DFT results

We ran SevenNet-0 (machine-learned potential) on Ba3SnRu2O9 (space group P-3m1) and found that its VRH shear modulus G is 61.38 GPa, its polycrystalline Young's modulus (Hill) is 160.2 GPa, its frequency of the highest optical mode at Γ in the computed cell is 678.1 cm^-1 and its energy relative to the composition-weighted average of BaSnO3 and BaRuO3 in their Pm-3m forms is 20.60 meV per atom. When Pb2Si3Ge5 (space group C2) is calculated with PET-OMat-S (machine-learned potential), the VRH shear modulus G is 33.56 GPa, the polycrystalline Young's modulus (Hill) is 83.26 GPa and the frequency of the highest optical mode at Γ in the computed cell is 362.5 cm^-1. When ordered Tl3Ta0.5Nb0.5Se4 (space group P-43m) is calculated with PET-MAD-S 1.6 (machine-learned potential), the VRH shear modulus G is 5.98 GPa, the polycrystalline Young's modulus (Hill) is 16.45 GPa, the frequency of the highest optical mode at Γ in the computed cell is 308.6 cm^-1, the energy relative to the composition-weighted average of Tl3NbSe4 and Tl3TaSe4 in their I-43m forms is -0.035 meV per atom, the Poisson's ratio (Voigt–Reuss–Hill average) is 0.376 and the polycrystalline longitudinal sound velocity is 2.077 km/s. We ran optB88-vdW on ordered AlAs0.5Sb0.5 (space group Cm) and found that its VRH shear modulus G is 34.70 GPa and its polycrystalline Young's modulus (Hill) is 86.37 GPa. When θ-alumina is calculated with PBE, the VRH shear modulus G is 101.2 GPa and the polycrystalline Young's modulus (Hill) is 256.7 GPa. In experiments on Al2O3 (phase not stated), the shear modulus is 148.2 GPa and the Young's modulus is 370 GPa (ceramic). When ordered Sn0.25Ge0.5Si0.25O2 (space group P-1) is calculated with PBEsol, the VRH shear modulus G is 130.9 GPa and the polycrystalline Young's modulus (Hill) is 330.8 GPa. When Ca6SnPbO2 (space group Fm-3m) is calculated with PBE (remark: doubtful), the VRH shear modulus G is 43.30 GPa, the polycrystalline Young's modulus (Hill) is 102.0 GPa, the Poisson's ratio (Voigt–Reuss–Hill average) is 0.178, the polycrystalline longitudinal sound velocity is 5.050 km/s, the polycrystalline transverse sound velocity is 3.160 km/s and the Debye temperature (elastic) is 364.8 K. We ran MACE-MPA-0 (machine-learned potential) on Hf3Rh3Si2Ge (space group P-6) and found that its VRH shear modulus G is 83.02 GPa, its polycrystalline Young's modulus (Hill) is 217.3 GPa, its frequency of the highest optical mode at Γ in the computed cell is 335.0 cm^-1, its Poisson's ratio (Voigt–Reuss–Hill average) is 0.309, its polycrystalline longitudinal sound velocity is 5.195 km/s and its polycrystalline transverse sound velocity is 2.732 km/s. We ran SevenNet-0 (machine-learned potential) on MoW2Re (space group Ama2) and found that its VRH shear modulus G is 82.31 GPa, its polycrystalline Young's modulus (Hill) is 228.8 GPa, its frequency of the highest optical mode at Γ in the computed cell is 255.6 cm^-1, its energy relative to the composition-weighted average of W3Re and Mo3Re in their Pm-3n forms is -20.48 meV per atom, its Poisson's ratio (Voigt–Reuss–Hill average) is 0.390 and its polycrystalline longitudinal sound velocity is 5.207 km/s. When TaNbP2 (space group Pc) is calculated with PET-MAD-S 1.6 (machine-learned potential), the VRH shear modulus G is 99.36 GPa, the polycrystalline Young's modulus (Hill) is 249.6 GPa, the frequency of the highest optical mode at Γ in the computed cell is 378.1 cm^-1, the energy relative to the composition-weighted average of NbP and TaP in their I41md forms is -1.163 meV per atom, the Poisson's ratio (Voigt–Reuss–Hill average) is 0.256 and the polycrystalline longitudinal sound velocity is 5.870 km/s. We ran PET-OMat-S (machine-learned potential) on MgLaAuAl (space group F-43m) and found that its VRH shear modulus G is 13.72 GPa, its polycrystalline Young's modulus (Hill) is 38.26 GPa, its elastic tensor component C11 is 79.53 GPa, its elastic tensor component C12 is 50.97 GPa, its elastic tensor component C44 is 13.36 GPa and its Poisson's ratio (Voigt–Reuss–Hill average) is 0.395. We ran PET-OMat-S+D3(BJ) (machine-learned potential) on Ga4TeSeS2 (space group P3m1) and found that its VRH shear modulus G is 19.45 GPa, its polycrystalline Young's modulus (Hill) is 48.17 GPa, its frequency of the highest optical mode at Γ in the computed cell is 323.0 cm^-1, its energy relative to the composition-weighted average of Ga2SeS and Ga2TeS in their P-6m2 forms is 8.408 meV per atom and its Poisson's ratio (Voigt–Reuss–Hill average) is 0.238.